Computed values

Calculations on Nb substituting for Mo in WMoS2Te2 [P-6m2] (1 in 4) with PBE+D3(BJ) yield a substitution energy of -1.37 eV.
Calculations on rhombohedral CsKSBr3I3 [R3m] with DFT (LDA) yield an E_f of -1.12 eV/atom.
With DFT (r2SCAN), we obtain for the c-BN(110) surface (9.0 Å slab) an ionization energy of 6.92 eV.
Calculations on a neutral Zn vacancy (V_Zn) in trigonal MgCaZnO3 (magnesium calcium zinc oxide) [P3m1] (24-site supercell) with DFT (PBE) yield a net spin magnetic moment per cell of 2 μB and a highest spin magnetic moment among all atomic sites of 0.267 μB.
With DFT (PBE), we obtain for the (110) surface of HfTi2N3 [I4/mmm] (4.4 Å film) an E_surf of 1.36 J/m2.
Calculations on cubic MgCdIn4O8 (magnesium cadmium indium oxide) [F-43m] with DFT (PBEsol) yield a G_VRH of 51.07 GPa, a Hill Young's modulus E_H of 136.7 GPa, an elastic constant C11 of 189.1 GPa and an elastic constant C12 of 116.8 GPa.
Calculations on a neutral Fe-on-Lu antisite defect (Fe_Lu) in rhombohedral LuFeGaO4 (lutetium iron gallium oxide) [R3m] (pure-element reservoirs, 28-atom supercell) with DFT (PBEsol) (remark: doubtful: it includes the strain energy of another functional's geometry) yield an E_form of 6.04 eV.
Calculations on Sb substituting for Se in WMoS3Se [R3m] (under -1.5% of biaxial strain in the (0001) plane (on the ordered crystal's own axes), 1 in 4) with rev-vdW-DF2 yield a unit-cell parameter a of 3.157 angstrom, a c lattice constant of 38.47 angstrom, a ⟨d_NN⟩ (dopant site, 3-fold coordination) of 2.797 angstrom and a ΔV/V (per-atom volumes) of 1.742 %.
With r²SCAN+D3(BJ), we obtain for a neutral V-on-Hf antisite (site 2 of 2) in Hf2TiVO8 [P1] (36-atom cell) a calculated width of the largest electronic gap close to E_F of 1.627 eV and a calculated HOMO-LUMO energy gap ΔE_HL of 0.729 eV.
Calculations on monoclinic In2Ga2AlAs3P2 [Cm] with DFT (PBEsol) yield a mass per unit volume of 4.793 g/cm³, an average distance from each atom to its closest neighbor of 2.434 angstrom, a unit-cell parameter a of 13.47 angstrom, a b of 4.050 angstrom, a c lattice constant of 9.966 angstrom and a conventional unit-cell parameter β of 119.6 °.
With revTPSS, we obtain for a neutral As-on-Ga antisite defect (As_Ga) (site 1 of 4) in monoclinic Ga4Al2As5N [Pm] (24-site supercell) a calculated HOMO-LUMO energy gap ΔE_HL of 0.000 eV.
Calculations on the orthorhombic Co-Pd-Ni compound Co2PdNi(110) surface [Pmmm] (6.2 Å slab) with DFT (PBE) (remark: doubtful: it includes the strain energy of another functional's geometry) yield an E_surf of 1.88 J/m2.
Calculations on a (001) slab of cassiterite (SnO2) (8.0 Å slab) with revPBE (remark: doubtful: it includes the strain energy of another functional's geometry) yield an E_surf of 1.65 J/m2.
With DFT (PBE), we obtain for the (010) surface of Fe4Ni [Fmmm] (6.0 Å film) a mean density of states in a window of roughly ±0.2 eV centred on E_F of 0.949 states/eV per atom, a spin polarization near E_F of -57.33 % and a highest spin magnetic moment among all atomic sites of 2.858 μB.
Calculations on the rhombohedral Pb2SSe(11-20) surface [R-3m] (4.3 Å slab) with DFT (PBE) yield an electron affinity (EA) of 3.16 eV.
With DFT (r2SCAN), we obtain for a neutral Au vacancy (V_Au) in L12 Cu3Au [Pm-3m] (32-site supercell, μ_Au at the Au-rich limit) (remark: doubtful) an E_form of 1.57 eV.
With hybrid DFT (HSE06), we obtain for AuAsP2Se7 [C2] a calculated smallest direct gap of 1.327 eV.
With rev-vdW-DF2, we obtain for a nanosheet of 2H-VTe2 (4L) an average distance from each atom to its closest neighbor of 2.704 angstrom, a vertical distance between the top and bottom atoms of 23.96 angstrom and an average layer spacing d_avg of 6.819 angstrom.
Calculations on the beta-PtI2(001) surface (6.7 Å slab) with DFT (PBEsol) yield an ionization energy of 5.51 eV.
Calculations on a nanosheet of rhombohedral Bi2Te3 (bismuth telluride) [R-3m] (layer count 1) with MACE-MPA-0+D3(BJ) (machine-learned potential) yield a cleavage energy of 0.49 J/m2.
With DFT (PBEsol), we obtain for a neutral Ge vacancy (V_Ge) (site 1 of 4) in trigonal SiGe [P3m1] (32-site supercell) a calculated HOMO-LUMO energy gap ΔE_HL of 0.000 eV.
Calculations on tetragonal YScInN3 (yttrium scandium indium nitride) [I4mm] with SevenNet-0 (machine-learned potential) yield a mean atomic volume of 13.2 Å^3/atom.
Calculations on CrNi3 [I4/mmm] with DFT (PBEsol) (remark: not the ground state) yield a mean atomic volume of 10.5 Å^3/atom.
With DFT (LDA), we obtain for a (10-10) slab of hexagonal SnGe (tin germanide) [P6_3mc] (11.1 Å layer with hydrogen surface passivation) an ionization energy of 4.47 eV.